Calculated properties

RbK2Ag3Sb2 in R-3m, neutral Rb-site vacancy, 32 atoms per supercell by hybrid DFT (HSE06) => calculated maximum gap around the Fermi energy 1.657 eV, calculated ε(lowest unoccupied) − ε(highest occupied) 0.000 eV
NaSe (disodium diselenide) in P6_3/mmc, Sb-on-Se substitution, 1/16 substitution by hybrid DFT (HSE06) => calculated maximum gap around the Fermi energy 0.324 eV, calculated ε(lowest unoccupied) − ε(highest occupied) 0.000 eV, total spin moment ms of the cell 1 μB, largest atomic spin magnetic moment 0.440 μB
Ba2SrCaTe4 in P2/m, Bi substituting for Te (next to 3 Ba, 2 Ca and 1 Sr), 1 in 16 by HSEsol => calculated maximum gap around the Fermi energy 0.915 eV, calculated ε(lowest unoccupied) − ε(highest occupied) 0.646 eV, total spin moment ms of the cell 1 μB, largest atomic spin magnetic moment 0.488 μB
2H-barium nickel trioxide in P6_3/mmc, Cd-on-Ni substitution, 1/6 substitution by LDA+U => calculated maximum gap around the Fermi energy 1.518 eV, calculated ε(lowest unoccupied) − ε(highest occupied) 0.000 eV
BaZrSiO5 in C2/c by DD-PBE0 => calculated maximum gap around the Fermi energy 6.736 eV, calculated ε(lowest unoccupied) − ε(highest occupied) 6.736 eV
pyrochlore Sc2Mn2O7, Cd-on-Sc substitution, 1/8 substitution by DFT (PBEsol) => calculated maximum gap around the Fermi energy 0.935 eV, calculated ε(lowest unoccupied) − ε(highest occupied) 0.000 eV
ZnTe (zinc telluride) by r2SCAN+D3(BJ) => calculated maximum gap around the Fermi energy 1.884 eV, calculated ε(lowest unoccupied) − ε(highest occupied) 1.884 eV [lab value: band gap = 2.3 eV (zincblende)]
LiAuP2 in Cc, neutral Li-on-P antisite (5-fold site), 32-atom cell by hybrid DFT (HSE06) => calculated maximum gap around the Fermi energy 0.569 eV, calculated ε(lowest unoccupied) − ε(highest occupied) 0.569 eV